Simulation summary

- the reaction H2* → 2 H* on Al/Ni-terminated NiAl(110) precovered with 4.3 N(CH3)2 per nm², 0.94 nm² cell: harmonic transition-state theory on optB88-vdW//rev-vdW-DF2 (remark: the same calculation in rev-vdW-DF2 missed its lab check on clean surfaces' barriers; the barrier may be far too high, as the path may not begin at the reactant's lowest pose) log10 of the forward rate constant in s⁻¹ (200 °C) 5.9, log10 of the forward rate constant in s⁻¹ (300 °C) 6.5, log10 of the forward rate constant in s⁻¹ (400 °C) 7.0, log10 of the backward rate constant in s⁻¹ (300 °C, per site at unit coverages) 4.2